Simulation summary

harmonic transition-state theory on optB88-vdW//rev-vdW-DF2 run on IrCl(CO)3* decomposition to Ir(CO)3* + Cl* over Al/Ir-terminated IrAl(110) with 15.6 atoms/nm² of predeposited iridium, periodic surface cell of 1.02 square nanometres (remark: the same calculation in rev-vdW-DF2 missed its lab check on clean surfaces' barriers; it may split as it lands; may be too fast, as any rise to the separated fragments isn't counted) finished: log10 of the forward rate constant in s⁻¹ (200 °C) = 11.7, log10 of the forward rate constant in s⁻¹ (300 °C) = 11.9, log10 of the forward rate constant in s⁻¹ (400 °C) = 12.0
r2SCAN+rVV10 run on α-quartz SiO2(10-10) slab with vicinal silanols at 7.6 per nm², band of the Si-O stretch of OH bonded to Si (mixed with the motion of the slab's own bonds; bend of OH bonded to Si; the 2nd highest in wavenumber of 3 such; 2 modes per cell) at the reacting site after the step O-H* + HfCl4 → O-HfCl3* + HCl, slab model with a cell area of 1.3 nm² (remark: such values missed their lab check in r2SCAN+rVV10; the product may have lower forms; less sure, as it couples to atoms that were held) finished: harmonic wavenumber (intensity-weighted mean) = 932 cm-1, harmonic wavenumber with D in place of H = 894 cm-1
LAK on r2SCAN geometries run on F-43m GaAs containing 3.4×10²⁰ cm⁻³ of Zr_Ga defects (1.56% of Ga sites), periodically repeated neutral dopants, lattice constants fixed at the undoped r2SCAN values, no SOC (remark: not checked against measurements) finished: shift of the valence band edge on doping (aligned at the host's cores) = -0.047 eV, spectral weight kept by the valence band edge = 97 %, share of the valence band edge on Zr = 1.1 %, spin splitting of the valence band edge (minority minus majority) = 0.003 eV, shift of the conduction band edge on doping (aligned at the host's cores) = 0.018 eV, spectral weight kept by the conduction band edge = 95 %
harmonic transition-state theory on optB88-vdW//rev-vdW-DF2 run on splitting of surface-bound CH3Br into surface-bound CH3 and one bromine adatom on the (001) face of beta-Mo2N terminated by molybdenum and nitrogen (remark: the same calculation in rev-vdW-DF2 missed its lab check on barriers; a structure isn't fully relaxed) finished: log10 of the forward rate constant in s⁻¹ (200 °C) = 10.8, log10 of the forward rate constant in s⁻¹ (300 °C) = 11.3, log10 of the forward rate constant in s⁻¹ (400 °C) = 11.6, log10 of the backward rate constant in s⁻¹ (300 °C, per site at unit coverages) = -5.9, log10 of the reaction probability per collision from the gas (300 °C) = 0.0
rev-vdW-DF2 run on the reaction Al(CH3CH(CH2)CH3)2* + CuI* → Al(CH3CH(CH2)CH3)2I* + Cu* on Al/Cu-terminated η2-CuAl(001) (axes b < c < a) (remark: this method missed its lab check) finished: activation barrier from the separately adsorbed reactants = 0.59 eV
RPBE on rescaled r2SCAN geometries run on cubic CoSi (P213), substrate-free layer, 0.62 nm thick, parallel to the (110) plane, 12 atomic planes, Si termination top and bottom (cut 0.58 Å above the next Co/Si plane), top face with an ordered Cl layer of 3.7 nm⁻², 300 K, I ∥ [1-10] (remark: not checked against measurements; functionals differ widely on its moments) finished: ballistic conductance per width = 2.55 G₀/nm, ballistic conductance per cross-sectional area = 0.313 ×10¹⁵ S/m², ratio to the bulk's ballistic conductance per area = 4.15, ratio to the bulk's conductivity (at the same constant relaxation time) = 4.61, share of the ballistic conductance in the majority spin channel = 74 %, ratio to the clean film's ballistic conductance (along the same crystal direction) = 0.919
LAK on r2SCAN geometries run on amorphous indium gallium zinc oxide with an atomic ratio of In:Ga:Zn = 2:3:1, Ga atom (bonded to 4 O at 1.83 to 1.87 Å), quenched, defect-free, sample ID 6 (remark: such values missed their lab check; a learned potential made the glass) finished: quadrupole coupling C_Q of ⁷¹Ga = 7.2 MHz
ωB97M-V/SMD//B3LYP-D4 run on first transition state in the aqueous cleavage of the Ge-Ge bond of Ge(GeH3)(OH)2-GeH3 (a cluster model of germanium) by OH⁻, 1 further explicit water, etchant at 1 mol/L, associative path; at this point: Ge-O forms and H transfer finished: Ge-Ge Wiberg bond order (bond to the leaving group) = 0.92, intrinsic atomic orbital charge on the central Ge = 0.94 e, intrinsic atomic orbital charge on the leaving Ge = 0.23 e, Ge-O Wiberg bond order (forming bond) = 0.09
rev-vdW-DF2 run on SiHCl3* dissociation to SiCl3* and H* on NiSi(010) with mixed Ni/Si termination (indexed with b < a < c) (remark: not checked against measurements) finished: reaction energy (each species adsorbed separately) = -0.49 eV
LAK on r2SCAN geometries run on GaAlAs2 (P-4m2) with a substitutional Si concentration of 6.8×10²⁰/cm³ (6.25% of Ga lattice sites), ordered alloy, periodically repeated neutral dopants, lattice constants fixed at the undoped r2SCAN values, no SOC (remark: not checked against measurements; the sampled k-points may miss some valleys) finished: Fermi level above the conduction band edge = 0.393 eV
HSE06 run on O interstitial near the Al2SiO5/GaN(0001) interface, 0.4 Å into the amorphous Al2SiO5 from interface 2, the N face, (000-1), of GaN against Al2SiO5, bonded to 1 H + 1 N at charge 0, bonded to 2 Al at charge -2 (remark: one site in one model) finished: net spin moment (charge state -2) = 0.00 μB, length of the O atom's shortest bond, to Al (charge state -2) = 1.681 Å, intrinsic atomic orbital (IAO) charge of the O atom (charge state -2) = -0.96 e
r2SCAN on r2SCAN+rVV10 geometries run on a-InGaZnO4, reaction Zn-O + H2 → Zn-H + H-O of one molecule with one Zn-O bond, minimum from a search over such bonds (remark: the same calculation in r2SCAN+rVV10 missed its lab check on reaction energies; a learned potential made the glass; the search is unsure in glasses with a metal; reducing the cations instead may be far more favourable; includes a lasting rearrangement of the glass) finished: reaction energy (from the free gas and the empty glass, negative if favourable) = -0.20 eV
r²SCAN run on V_O with added N near the a-Al2O3/a-InGaZn4O7 interface, 0.2 Å into the a-InGaZn4O7 from interface 2 (remark: one site in one model; a lower structure may be missing; includes a wider rearrangement of the stack; not checked against measurements) finished: binding energy (positive if bound) relative to a free N atom (charge +2 before and after) = 3.02 eV, binding energy (positive if bound) relative to a free N atom (Fermi level at the VBM of amorphous InGaZn4O7) = 4.13 eV, binding energy (positive if bound) relative to a free N atom (Fermi level at mid-gap of amorphous InGaZn4O7) = 3.47 eV
LAK ΔSCF on r2SCAN geometries run on amorphous Ga-Zn oxide (Ga:Zn = 1:2), O atom (neighbours Ga at 1.88 Å (which has 4 O), Zn at 1.98 Å (4 O), Zn at 2.00 Å (4 O), Zn at 2.04 Å (4 O)), defect-free, quenched sample 6 (remark: not checked against measurements; a learned potential made the glass) finished: core-level O 1s binding-energy shift (relative to its element's mean in the defect-free film) = 0.85 eV
harmonic transition-state theory on RPBE//rev-vdW-DF2 run on reaction Mo((CH3)3CN)2(N(CH3)2)2* → Mo(CH3C(CH2)(CH3)N)((CH3)3CN)(N(CH3)2)2* + H* on Mo(110) precovered with 2.3 (CH3)3CN per nm², periodic surface cell of 1.75 square nanometres (remark: may be too fast, as any rise to the separated fragments isn't counted; the reactant is unbound in this method, so this means little) finished: log10 of the forward rate constant in s⁻¹ (200 °C) = 3.1, log10 of the forward rate constant in s⁻¹ (300 °C) = 4.9, log10 of the forward rate constant in s⁻¹ (400 °C) = 6.2
RPBE//rev-vdW-DF2 run on the reaction 4/3 ScSi(s) + SiCl4(g) → 4/3 ScCl3(s) + 7/3 Si(s) (remark: not checked against measurements) finished: electronic reaction energy = -2.50 eV, reaction free energy with each gas at 1 bar (200 °C) = -1.62 eV, reaction free energy with each gas at 1 bar (300 °C) = -1.45 eV, reaction free energy with each gas at 1 bar (400 °C) = -1.29 eV
r2SCAN+rVV10 on rev-vdW-DF2 geometries run on bare tetragonal SrTiO3(001), TiO2-ended, ordered monolayer of the amine C4H11N (R-NH2 → RNH2*, R = butyl), molecular coverage 3.3 nm⁻², 1 per periodic cell (remark: not checked against measurements) finished: reaction energy per molecule (from the uncoated surface and the gas, negative if favourable) = -1.58 eV
RPBE-D3//r2SCAN+rVV10 run on SiF4 adsorbed on aminated monoclinic HfO2 (001) with surface densities of 3.8 bridging NH2 and 3.8 bridging OH per nm², non-dissociative adsorption, θ = 0.95 nm⁻² (remark: not checked against measurements; the surface is metastable, as it has a lower form) finished: adsorption energy (negative if bound) = -0.70 eV
r2SCAN+rVV10 run on W(110)-(2×1) with 0.5 ML of O in threefold hollow sites, surface W atom (bonded to H, O and 10 W; 1.2 Å below the adsorbate-free surface's top heavy atom; one of 2 alike) beside the adsorbed product of the step H2 → H* + H* (H2 dissociates at a bond to H), adsorption density 0.88 nm⁻² (remark: the product may have lower forms) finished: bond length W-H = 1.86 Å, bond length W-O = 2.06 Å, shortest bond length W-W = 2.66 Å, longest bond length W-W = 3.21 Å
rev-vdW-DF2//r2SCAN+rVV10 run on β-Si3N4(0001) surface with 6.0 NH2/nm² and 6.0 NH/nm², reaction N-H* + BMe3 → N-BMe2* + CH4 (first ligand exchange), computational cell spanning 1.50 nm^2 (remark: r2SCAN+rVV10 missed its lab check on barriers) finished: activation barrier (from the adsorbed state) = 1.46 eV, transition-state energy (relative to the separated reactants) = 0.64 eV, reverse barrier (from the adsorbed products) = 2.14 eV, overall barrier (largest rise from any state to a later one, desorption included) = 1.46 eV
ωB97M-V//ωB97X-D3(BJ) run on the gas-phase insertion SiHCl3 + SiHCl → SiH2ClSiCl3 (remark: this method missed its lab check on activation energies) finished: activation enthalpy at 298 K (from separated reactants, singlet path) = 14.6 kJ/mol
r2SCAN+rVV10 on rev-vdW-DF2 geometries run on clean tantalum (110) surface, ordered monolayer of the alkyne C6H10 (R-C≡CH → RCC* + ½ H2, R = butyl), molecular coverage 3.72 nm⁻², 2 per periodic cell (remark: not checked against measurements) finished: reaction energy per molecule (from the uncoated surface and the gas, negative if favourable) = -4.63 eV, work function of the uncoated surface = 5.01 eV
r2SCAN on r2SCAN+rVV10 geometries run on amorphous SiOₓ with x = 1.75 (modelled as Si40O70), reaction Si-O + HBr → Si-Br + H-O of one molecule with one Si-O bond, at the bond with the lowest transition state found (remark: barely checked against measurements; the glass is a bond-switching model; probably about 0.2 eV too low, to judge by coupled cluster on molecules) finished: activation barrier (from the molecule's lowest state beside the bond) = 0.47 eV
PBEsol on rescaled r2SCAN geometries run on cubic TaN (Fm-3m), substrate-free layer, 2.2 nm thick, parallel to the (100) plane, 10-layer slab (remark: this method missed its lab check on elements' work functions) finished: work function = 3.24 eV
HSE06 run on β-Ga2O3 (C2/m), Mg_{Ga}–C_{O}, charge 0, spin 1/2, on the O site with 3 Ga at a mean 1.91 Å and the Ga site with 6 O at a mean 2.00 Å, about C1 symmetry, nucleus: Ga with 6 O at 1.89 to 2.09 Å, 4.47 Å from the atom with the most spin (remark: the isotropic part lacks core polarization) finished: principal ⁶⁹Ga hyperfine value (smallest in size) = 16.9 MHz, principal ⁶⁹Ga hyperfine value (middle in size) = 17.0 MHz, principal ⁶⁹Ga hyperfine value (largest in size) = 20.5 MHz
ωB97M-V/SMD//B3LYP-D4 with 12 explicit outer waters plus a DLPNO-CCSD(T) correction found without them run on [In(H2O)6]3+ + C5H8NO2- = [In(C5H8NO2)(H2O)4]2+ + 2 H2O (aqueous), ligand, in any protonation state: L-prolinate (remark: the same calculation in ωB97M-V/SMD missed its lab check; the method's mean absolute error on like measurements is 2.3 log units) finished: log10 of the binding constant at 25 °C = 12.3
r2SCAN+rVV10 run on a-GeO2, one H2 molecule, at one cell's bottleneck, in a ring of 8 Ge and 8 O atoms, centred 2.21 Å from the nearest atom of the undisturbed glass, closest contact H to O 2.07 Å (remark: a learned potential made the glass) finished: length of the hop over the barrier = 5.3 Å, largest net move of an atom of the glass in the hop over the barrier = 0.1 Å, barrier of that single hop from its shallower side (at coarser settings) = 0.33 eV, barrier of that single hop from its deeper side (at coarser settings) = 0.36 eV
ωB97M-V/C-PCM//B3LYP-D4 run on breaking of the Si-O bond in a cluster model of SiGe, SiH2(GeH3)-OH, on reaction with HF in the aqueous phase, 1 M etchant, 3 more waters treated explicitly, associative channel (remark: this method missed its lab check) finished: Gibbs energy of the reactant complex relative to the separated reactants (25 °C) = 24.8 kJ/mol, Gibbs energy of the first intermediate relative to the separated reactants (adduct, 25 °C) = 67.3 kJ/mol, Gibbs energy of the second intermediate relative to the separated reactants (adduct, 25 °C) = 9.3 kJ/mol, Gibbs energy of the product complex relative to the separated reactants (25 °C) = 10.4 kJ/mol
LAK on r2SCAN geometries run on amorphous indium gallium zinc oxide with an atomic ratio of In:Ga:Zn = 2:1:3, Zn atom (bonded to 4 O; 3.66 Å from the defect) at an O vacancy with two H 3.6 and 3.9 Å away (charge +2; as one H on metal and a hydroxyl; the missing O was bonded to 1 In and 3 Zn; the metals nearest to the vacant site are Zn at 1.7 Å, Zn at 2.2 Å, Zn at 2.2 Å, In at 2.5 Å and Zn at 3.0 Å) (remark: such values missed their lab check; a learned potential made the glass) finished: quadrupole coupling C_Q of ⁶⁷Zn = 29.9 MHz
DD-r2SCAN + one-dimensional multiphonon theory with HSE06 coupling run on α-Al2O3 (R-3c), Ge_{Al} center, total magnetic moment 0 μB for q = -1 and 1 μB for q = -2 (remark: one charge is never the lowest (negative U); other routes probably dominate; such values missed their lab check badly, and real capture can be far faster) finished: direct multiphonon capture cross-section at 300 K (electron capture at charge -1) = 2.4e-20 cm²
optB88-vdW//rev-vdW-DF2 run on SiH3SiH2SiH2 on Ru/Si-terminated RuSi(110) (CsCl type) with 12.3 O/nm² precoverage, periodic surface cell of 0.97 square nanometres (remark: the same calculation in rev-vdW-DF2 missed its lab check on clean surfaces; the surface itself rearranges; the layer rearranges into a lower form than its reference; an adsorbate has partly split; the search may have missed a lower arrangement of the layer; may include a further rebuilding of the surface) finished: change in adsorption energy from the clean surface (positive if weaker) = 2.75 eV
optB88-vdW//rev-vdW-DF2 run on the reaction cyclo[C(CHCH2)CH(O)CHCHCH]* + O* → cyclo[C(CHCH)CH(O)CHCHCH]* + OH* on Rh(100) (remark: the same calculation in rev-vdW-DF2 missed its lab check) finished: activation barrier from the separately adsorbed reactants = 1.46 eV